Calculated properties

| formula | system | method | remark | result |
|---|---|---|---|---|
| the gas-phase dissociation InMeF(dmp) → InMeF + dmp | dmp: 3-dimethylaminopropyl | PBE0-D3(BJ)//ωB97X-D3(BJ) | not checked against measurements | bond dissociation energy (BDE) at 0 K 3.17 eV |
| a shorted capacitor of polar (Pca21) Hf0.5Zr0.5O2 (001) on Ti-ended TiN(111) and under W(110) | 8 cation planes thick, ordered alloy, rock-salt TiN and bcc W strained to fit the film, abrupt single-domain model, polarization counted from cubic fluorite, polarized toward the top interface | LDA on r2SCAN+rVV10 geometries | the same calculation in HSE06 missed its lab check | φBn at the interface where P points from the electrode into the film 0.90 eV; n-type SBH (polarization into the interface) 1.54 eV; p-type Schottky barrier with polarisation pointing away from the interface 3.11 eV; hole barrier Φh at the interface with positive bound polarization charge 2.47 eV |
| one F atom + free-standing SV graphene (one C vacancy) | transition-state structure for through-plane transport | r2SCAN+rVV10 | - | guest harmonic frequency ω (highest mode, sheet held rigid) 540 1/cm; harmonic wavenumber ν̃ of the 2nd highest guest mode (rigid membrane) 453 1/cm; harmonic wavenumber of the guest with the sheet held still (3rd highest mode, negative if imaginary) -139 cm-1 |
| gaseous Mo(dmamp)2(NtBu)2 | from the crystal with space group P-1, 2 formula units per primitive cell, hypothetical packing copied from the W analogue | rev-vdW-DF2 | - | dipole moment 1.39 D; average molybdenum–nitrogen bond length 1.992 Å; average molybdenum–oxygen bond length 1.958 Å |
| non-crystalline SiO2 carrying 4.1 OH per nm² of surface | Cl atom (bonded to Nb; Cl-Nb 2.33 Å; one of 4 alike) of intact adsorbed NbCl5, coverage 0.69 × 10¹⁴ cm⁻² | r2SCAN ΔSCF on r2SCAN+rVV10 geometries | not checked against measurements; one small patch, and a learned potential made the glass; the surface is metastable, as it has a lower form | Cl 2p3/2 core-level binding energy shift ΔEB referenced to Cl in the 2.32 Å Cl–Nb bond of the free NbCl5 molecule -0.94 eV; initial-state part of the Cl 2p3/2 shift (relative to Cl bonded to Nb in gaseous NbCl5, 2.32 Å from its heavy neighbour) -0.33 eV; final-state (screening) part of the Cl 2p3/2 shift (relative to Cl bonded to Nb in gaseous NbCl5, 2.32 Å from its heavy neighbour) -0.61 eV |
| Si(nPr)Cl3 adsorbed on bare Cu(111) | coverage 1.14 per nm², reacted: split into SiC3H7Cl2 (on Cu) and Cl (on Cu), 1 Si-Cl bond opened | r2SCAN+rVV10 | this method missed its lab check; other products may be lower | reactive adsorption energy relative to the gas-phase molecule (negative = exothermic) -1.55 eV |
| gaseous Si(OH)3(OCH3) | - | ωB97X-D3(BJ) | - | dipole moment 0.38 D |
| Si–N bond cleavage by aqueous NH2O⁻ in the silicon nitride cluster model Si(NH2)3-NHSiH3 | 1 M etchant, 3 more waters treated explicitly, associative channel | ωB97M-V/C-PCM//B3LYP-D4 | this method missed its lab check; the change with temperature is unreliable; ωB97M-V's Si-N barriers are far below those from measured etch rates | decadic logarithm of the Eyring–Polanyi rate per bond in s⁻¹ at 80 °C with etchant at 1 mol dm⁻³ 0.8 |
| amorphous oxide with a metal composition of In:Ga:Zn = 2:2:1 | O atom (bonded to 1 In, 1 Ga and 1 Zn; 2.09 Å from the defect) at interstitial H (charge -1; as a hydroxyl; nearest metals Ga at 2.7 Å, Zn at 2.7 Å, In at 2.9 Å, In at 2.9 Å and In at 3.1 Å) | HSE06 on r2SCAN geometries | such values missed their lab check; a learned potential made the glass; metals trap two of the electrons, and in HSE06 such forms are almost never as stable as charge +1 | C_Q(¹⁷O) 5.04 MHz |
| Ti at the Cu/TiN coincidence phase boundary with (111) planes facing each other and N-terminated TiN | solute coverage 1 atom per 0.66 nm², 4:3 coincidence cell, 30° rotation, TiN strained -2.4% and -2.4% | DFT-PBEsol | not checked against measurements; an idealized interface, with no sites tried inside the TiN; the two sides sheared, so it depends on the coverage | E_seg,min (from a bulk Cu substitutional site, negative if bound) -2.75 eV |
| amorphous HfO2 with 6.7 OH per nm² | reaction Hf(NMe2)4 → HfC8H24N4(H)* (in which the surface's O-H bond parts, with what it took from the surface in brackets; Hf(NMe2)4 = tetrakis(dimethylamido)hafnium) at a full inhibitor layer of chlorotrimethylsilane (bound by SiMe3Cl + H* → SiC3H9* + HCl; 2.5 per nm²), less one molecule per cell,, 1.19 nm² cell, gas at 10 Pa | transition-state theory on HSE06-D3(BJ)//r2SCAN+rVV10 | not checked against measurements; a product has no bond to the surface, and might desorb; one patch of a glass that a learned potential made; the product can fall back, so it assumes a further step that takes 1 s; with estimated vibrations | log10 of the net rate per site in s⁻¹ at 150 °C, for this reaction in the absence of competing ones -9.2; log10 of the net rate per site in s⁻¹ at 250 °C, for this reaction in the absence of competing ones -11.4; log10 of the net rate per site in s⁻¹ at 350 °C, for this reaction in the absence of competing ones -12.9 |
| Si nitride Si-N scission by HF (Si(OH)3-N(SiH3)2 cluster, aqueous phase) | 1 M etchant, 3 more waters treated explicitly, associative channel | ωB97M-V/SMD//B3LYP-D4 | this method missed its lab check; ωB97M-V's Si-N barriers are far below those from measured etch rates | Gibbs free energy barrier at 25 °C (largest rise from the reactants or any preceding minimum) 61.9 kJ/mol; decadic logarithm of the Eyring–Polanyi rate per bond in s⁻¹ at 25 °C with etchant at 1 mol dm⁻³ 1.9; common logarithm of the per-bond second-order rate constant k2 in L mol⁻¹ s⁻¹ (Eyring theory, 25 °C, infinite dilution) 1.9 |